Q: What does RPBE ΔSCF on r2SCAN+rVV10 geometries give for a surface Pt atom (bonded to 9 Pt, and to Si of the adsorbate; 0.1 Å above the adsorbate-free surface's top heavy atom; one of 2 alike) beside the adsorbed product of the step SiH2Cl* → SiH2* + Cl* (earlier: SiH2Cl2 dissociates at its bond to Cl) on pristine Pt(111) (coverage 0.94 per nm²) (remark: its lab check passed, but had no case like this; the program warned about the relaxation's electronic state; the product may have lower forms)?
A: The Pt 4f7/2 core-level binding energy relative to E_F (calibrated against one experimental peak) is 71.34 eV and the ΔBE(Pt 4f7/2) vs. the substrate peak is 0.28 eV.